DFT results

| Compound | Symmetry | Theory | Formation energy per atom [eV/atom] |
|---|---|---|---|
| Cd₄Te₃I₂ | I4̄m2, No. 119 | rev-vdW-DF2 | -0.44 |
| Cu₂Bi₄Te | R3̄m, No. 166 | r2SCAN+rVV10 | 0.07 |